Compound; Space group; Case; Theory; Remark; Result
amorphous multicomponent oxide with In, Ga and Zn cations in a mole ratio of 2:3:1; -; "O atom (bonded to 1 In and 2 Ga; 2.85 Å from the defect) at interstitial H (charge +1; as a hydroxyl; nearest metals Ga at 2.4 Å, Ga at 2.5 Å, Ga at 2.9 Å, Ga at 2.9 Å and In at 3.4 Å)"; DFT-r2SCAN; "not checked against measurements; a learned potential made the glass; without the cell's charged background, about 0.2 eV higher per unit of positive charge; with the core hole its sign may differ"; "initial-state O 1s binding-energy shift (relative to its element's mean in the defect-free film) 0.20 eV; initial-state O 1s binding-energy shift (relative to the same atom without the defect) -0.18 eV"
α-Al₂O₃; R3̄c, #167; nearest-neighbor Cl_{O}–Si_{Al} pair, charge -1, spin 1/2, about C1 symmetry, nucleus: Al with 6 O at 1.87 to 2.21 Å, 2.48 Å from the atom with the most spin; DD-PBE0 on HSE06 geometries; -; "quadrupole coupling eQVzz/h of ²⁷Al 0.83 MHz; net spin on the atom (in its Voronoi cell) 0.048 electrons"
amorphous InGaZnO₄ quenched at 3 K/ps; -; "Zn atom (bonded to 4 O; 2.66 Å from the defect) at an O vacancy (charge +2; the missing O was bonded to 1 In, 1 Ga and 1 Zn; nearest metals In at 2.1 Å, Ga at 2.4 Å, Zn at 2.7 Å, Ga at 3.6 Å and Ga at 3.7 Å)"; LAK on r²SCAN geometries; "such values missed their lab check; a learned potential made the glass; includes a lasting rearrangement of the glass"; quadrupole coupling C_Q of ⁶⁷Zn 37.5 MHz
α-quartz SiO₂(0001) with 9.7 geminal silanols per nm² after substituting Cl for 9.7 OH per nm²; -; one impact of a neutral 25 eV Ar atom, normal incidence, aimed 0.1 Å from the highest Si atom, on a line passing 1.31 Å from an Cl 1.5 Å above the top and 0.10 Å from an Si at the top, slab at 0 K, depths below the host's highest atom, negative above it; r²SCAN molecular dynamics; one trajectory, not a mean; "kinetic energy of the slab (at 36.6 fs) 9.26 eV; kinetic energy of the slab (at 50.6 fs) 9.81 eV; kinetic energy of the slab (at 65.7 fs) 9.00 eV; kinetic energy of the slab (at 83.2 fs) 9.28 eV; kinetic energy of the slab (at 101.2 fs) 6.23 eV; kinetic energy of the slab (at 143.2 fs) 7.72 eV"
bare, unpassivated (001) surface of the monoclinic polymorph of HfO₂; -; "surface Hf atom (bonded to 5 O, and to F of the adsorbate; 0.9 Å below the adsorbate-free surface's top heavy atom; one of 2 alike) beside reacted XeF2 (split into Xe (on Hf) and 2 × F (on Hf)), coverage 0.95 × 10¹⁴ cm⁻²"; HSE06 ΔSCF on r²SCAN+rVV10 geometries; "its lab check passed, but had no case like this; the surface is metastable, as it has a lower form; other products may be lower; less sure for a transition metal in a compound"; core-level Hf 4f7/2 binding-energy shift (relative to the substrate's own line) -0.17 eV
SiO₂ on polar-face GaN; -; "added F atom (bonded to 1 Si at 1.68 Å and 1 Ga at 2.09 Å with an angle of 120°; 1.0 Å into the amorphous SiO2 from the interface at the Ga face (0001) of GaN) at an O vacancy with added F (charge 0; spin moment 1 μB; 1.0 Å into the amorphous SiO2 from the interface at the Ga face (0001) of GaN) in a stack"; r²SCAN ΔSCF on HSE06 geometries; "atoms' shifts narrowly missed their lab check; one small model of the interface; the mean of any spin-split line"; core-level F 1s binding energy (from the valence band maximum of GaN, calibrated to one measured line) 685.24 eV
V_O near the a-SiO₂/a-InGaZnO₄ interface; -; depth in a-SiO₂ = 0.1 Å, relative to interface 2; DFT-r2SCAN; "one site in one model; shallow levels aren't counted; a nearby site is lower; a lower state of another sort isn't counted"; "stable charge with the Fermi level at the VBM of amorphous InGaZnO4 2 e; stable charge with the Fermi level at the CBM of amorphous InGaZnO4 0.00 e"
N₂ adsorbed on bare Ti-terminated TiN(111); -; not dissociated, surface concentration 1.08E14 cm-2; r²SCAN+rVV10; "this method missed its lab check; the slab's magnetism is unchecked; the slab's magnetism is probably much exaggerated"; adsorption energy (negative if bound) -3.31 eV
interstitial Zr atom in amorphous hydrogenated silicon nitride, a-SiN:H, containing 20 at.% H; -; lowest-energy site per supercell, averaged over supercells; DFT-r2SCAN; "not checked against measurements; the glass is a bond-switching model; the guest binds to a flaw of the glass in some cells"; transition level above valence band (+2/0) 1.55 eV
a bilayer of SnSSe (S-Sn-Se from the bottom) on HfSe2 in AbC BcA stacking; -; sites lettered from the bottom, anions in capitals, strained to a common lattice; HSE06 on r²SCAN+rVV10 geometries; not checked against measurements; "valence band maximum relative to the vacuum above (at Γ) -5.831 eV; share of the valence band maximum on layer 1 from the bottom 100 %; share of the valence band maximum on layer 2 from the bottom 0.00 %; conduction band minimum relative to the vacuum above (at M) -4.924 eV; share of the conduction band minimum on layer 1 from the bottom 9 %; share of the conduction band minimum on layer 2 from the bottom 91 %"
elementary step HCOOH* → HCO* + OH* on Mo(321) at an I precoverage of 5.4 nm⁻²; -; in-plane cell area 1.11 nm²; rev-vdW-DF2; "this method missed its lab check on clean surfaces' barriers; the layer rearranges into a higher form than its reference, and a lower one may exist"; "activation barrier from the adsorbed reactant 0.38 eV; reverse activation barrier from the separately adsorbed products 1.91 eV; energy of the transition state less that on the clean surface, both relative to the gas 1.38 eV"
near-interface Si vacancy in Si₂N₂O/Si(001); -; d = 9.0 Å into Si from interface 2, 4 bonded Si neighbours; HISS; "one site in one model; the defect moves or rebonds away from this site; a broken-symmetry spin state; the same calculation in HSE06 missed its lab check"; transition level above valence band of Si (0/-1) 1.00 eV
4H-SiC; P63mc; Ga on Si's site next to vanadium (V, which isn't a vacancy) on Si's site, 4H polytype, charge -1, spin 1/2, on the hexagonal site of Si and the quasi-cubic site of Si, about Cs symmetry, nucleus: Si with 4 C at 1.86 to 1.89 Å, 3.1 Å from the atom with the most spin, mean of 4 alike; PBEsol on HSE06 geometries; -; net spin on the atom (in its Voronoi cell) 0.010 electrons
a single Zn adatom on bare wurtzite ZnO(10-10); -; -; rev-vdW-DF2; the same calculation in r2SCAN+rVV10 missed its lab check on metal adatoms; adsorption energy from the free atom (negative if bound) -0.787 eV
monoclinic ZrO₂; P2₁/c, #14; nearest-neighbor Ga_{Zr}–Fᵢ pair, charge -1, spin 1/2, about C1 symmetry, nucleus: Zr with 7 O at 2.09 to 2.29 Å and 1 F at 2.15 Å, 2.22 Å from the atom with the most spin; DD-PBE0 on HSE06 geometries; "this charge is never the stable one; the isotropic part is numerically unsure by about 3 MHz; the isotropic part lacks core polarization"; isotropic ⁹¹Zr hyperfine coupling a 12.0 MHz
amorphous Ga-Zn oxide (Ga:Zn = 2:1); -; "Ga atom (neighbours O at 1.82, 1.84, 1.90 and 1.94 Å; nearest metal Zn at 2.84 Å; 3.3 Å from the defect) at interstitial H (charge +1; as a hydroxyl; nearest metals Ga at 2.3 Å, Ga at 2.6 Å, Ga at 2.7 Å, Ga at 3.1 Å and Ga at 3.3 Å)"; DFT-r2SCAN; "such values missed their lab check; a learned potential made the glass; includes a lasting rearrangement of the glass"; "quadrupole coupling C_Q of ⁷¹Ga 24.8 MHz; field-gradient asymmetry η 0.83"
bare (111)-oriented aluminum surface; -; "F atom (in F5W; bonded to W; F-W 1.90 Å) of the adsorbed product of the step WF6 → WF5* + F*, coverage 0.91 × 10¹⁴ cm⁻²"; r²SCAN on r²SCAN+rVV10 geometries; the product may have lower forms; "Bader charge of F (ground state) -0.61 e; Bader charge of F (with the core hole, counting its charge) 0.02 e; adsorbate's gain of Bader electrons with the core hole (which overstates the charge transfer) 0.84"
cobalt interstitial in amorphous Ta₂O₅; -; net charge +1, Fermi energy at midgap, cell average over ground-state sites; HSE06 on r²SCAN geometries; "not checked against measurements; a learned potential made the glass"; solution energy (against a free Co atom) -3.77 eV
Al(N(CH₃)₂)Cl₂ adsorbed on Al/Ru-terminated RuAl(110); -; -; detailed balance with unit sticking on rev-vdW-DF2; this method missed its lab check on binding energies; "log10 of the desorption rate constant in s⁻¹ (200 °C) -10.1; log10 of the desorption rate constant in s⁻¹ (300 °C) -5.1; log10 of the desorption rate constant in s⁻¹ (400 °C) -1.7"
interstitial H near the Ge(001)/Al₂O₃ interface; -; 4.6 Å into the amorphous Al2O3 from interface 1, the upper (001) face of Ge against Al2O3, bonded to 1 O at charge +1, bonded to 2 Al at charge -1; DFT-HSE06; one site in one model; "net spin moment (charge state -1) 0.00 μB; length of the H atom's shortest bond, to Al (charge state -1) 1.663 Å; intrinsic atomic orbital (IAO) charge of the H atom (charge state -1) -0.27 e"
wurtzite GaN; P63mc; vacancy of N next to interstitial H, charge +2, atom: N with 4 Ga at 1.88 to 2.00 Å, 3.2 Å from the defect; r²SCAN ΔSCF; "such values missed their lab check; the H fills the vacancy"; "core-level N 1s binding-energy shift (relative to the perfect crystal) 0.97 eV; initial-state part of the N 1s shift (relative to the perfect crystal) 1.01 eV; final-state (screening) part of the N 1s shift (relative to the perfect crystal) -0.04 eV"
surface reaction Ti(CH₃)Cl₃_ad → Ti(CH₃)Cl₂_ad + Cl_ad on Al-terminated Al₃Ti(110) in the presence of 17.1 coadsorbed H per nm²; -; in-plane cell area 1.4 nm²; harmonic transition-state theory on r²SCAN+rVV10//rev-vdW-DF2; "the same calculation in rev-vdW-DF2 missed its lab check on clean surfaces' barriers; the search may have missed a lower arrangement of the layer; may be too fast, as any rise to the separated fragments isn't counted"; "log10 of the forward rate constant in s⁻¹ (200 °C) 10.5; log10 of the forward rate constant in s⁻¹ (300 °C) 10.8; log10 of the forward rate constant in s⁻¹ (400 °C) 11.0"
the reaction AlBrI2* → AlBrI* + I* on D023-ZrAl3(110); -; -; non-spin-polarized r²SCAN+rVV10//rev-vdW-DF2; "the same calculation in rev-vdW-DF2 missed its lab check; these minima needn't be the lowest"; "forward barrier from the local minimum just before the transition state 0.029 eV; reverse barrier from the local minimum just after the transition state 0.230 eV"
reaction Ni(tmeda)Cl2* → Ni(CH3N(CH3)CH2CHN(CH3)CH3)Cl2* + H* on Ni(111); -; tmeda: tetramethylethylenediamine; harmonic transition-state theory on optB88-vdW//rev-vdW-DF2; "the same calculation in rev-vdW-DF2 missed its lab check on barriers; the barrier may be far too high, as the path may not begin at the reactant's lowest pose; it probably has a faster way to split; only an estimate, as no saddle converged"; "log10 of the forward rate constant in s⁻¹ (200 °C) -2.9; log10 of the forward rate constant in s⁻¹ (300 °C) -0.2; log10 of the forward rate constant in s⁻¹ (400 °C) 1.7; log10 of the backward rate constant in s⁻¹ (300 °C, per site at unit coverages) -6.2; log10 of the reaction probability per collision from the gas (300 °C) 0.0"
bixbyite In₂O₃; -; point defect Rh_{In}, In site with 6 O ligands, mean bond length 2.18 Å, net spin moment 1 μB when the charge is +1 and 0 μB when it is 0; DFT-HSE06; such barriers missed their lab check, and real ones can be far lower; "classical capture barrier from the configuration-coordinate curves (electron capture at charge +1) 0.10 eV; Marcus capture barrier (electron capture at charge +1) 0.11 eV"
(110) ZnF₂ surface; -; ligand transfer F* + AlCl(CH3)2 → CH3* + AlFCl(CH3), which hands CH3 to a top Zn atom (originally bonded to 5 F), surface area of 1.65 nm² per cell; r²SCAN+rVV10; "this method missed its lab check on barriers; a higher saddle may lie on the way; a more strongly bound state lies off this path"; overall barrier (largest rise from any state to a later one, desorption included) 2.56 eV
Bi3SbTe6; R-3m; interstitial B, an ordered alloy; DD-RSH-CAM + a hydrogenic model with r²SCAN's band mass; "a lower state may be missing; spin-orbit coupling matters here, and is left out; this method missed its lab check"; "transition level above valence band (+1/0) 0.56 eV; transition level below conduction band (+1/0) 0.00 eV"
Si2N2O; -; recoiling Si atom, sinoite structure, axes c < b < a, bonded to 3 N and 1 O, 200-atom cell at 0 K, kicked about 3° off [001], 12° from pointing at a bonded neighbour, on a line that passes 0.2 Å from the Si atom 4.8 Å ahead, one trajectory after a recoil of 22.6 eV; r²SCAN molecular dynamics; -; "closest O-Si approach in the cell 1.46 Å; closest Si-Si approach in the cell 2.38 Å"
substitutional Sn on the Ni site in amorphous Ni₅₀Zr₅₀; -; averaged over the different sites; PBEsol on r²SCAN geometries; "the same calculation in r2SCAN missed its lab check; a learned potential made the glass; some hops differ from the host atom's; only 2 sites gave a value; sites were chosen for an easy hop of the host's atom"; activation energy of the vacancy hop relative to Ni's own (barrier difference less binding) -0.54 eV
NH₂- and NH-covered beta-phase Si₃N₄(0001) (6.0 and 6.0 per nm², respectively); -; intact adsorbed EtCOOH, coverage 0.67 × 10¹⁴ cm⁻²; r²SCAN on r²SCAN+rVV10 geometries; -; shift of the vacuum level by the adsorbate (relative to the adsorbate-free surface) 0.40 eV
decomposition Al(CH₃)₂ClI* → Al(CH₃)ClI* + CH₃* on CuAl(001) in its η2 phase (Al/Cu-terminated, axes b < c < a); -; -; optB88-vdW//rev-vdW-DF2; this method puts whole depositions too far uphill; reaction energy (each species adsorbed separately) -0.51 eV
amorphous SiO_x network with stoichiometry x = 1.75 (represented by Si₄₀O₇₀); -; reaction Si-O + HBr → Si-Br + H-O of one molecule with one Si-O bond, for a single 1.63 Å bond selected for its low transition-state energy, attacked Si coordinated by 3 O and 1 Si, leaving O by 2 Si, Si–O–Si angle 129°; transition-state theory on r²SCAN+rVV10; "not checked against measurements; the glass is a bond-switching model; the highest of 2 saddles; rough, as the saddle's unstable mode wasn't resolved; no tunnelling or back reaction"; "log10 of the prefactor in s⁻¹ (including the zero-point term, 25 °C) 9.6; log10 of the rate constant in s⁻¹ (once the molecule is beside the bond, 400 °C) 2.7; log10 of the rate per bond in s⁻¹ (in equilibrium with the gas at 1 bar, 400 °C) -1.0; log10 of the prefactor in s⁻¹ (including the zero-point term, 400 °C) 10.3; log10 of the rate constant in s⁻¹ (once the molecule is beside the bond, 900 °C) 6.1; log10 of the rate per bond in s⁻¹ (in equilibrium with the gas at 1 bar, 900 °C) 1.4"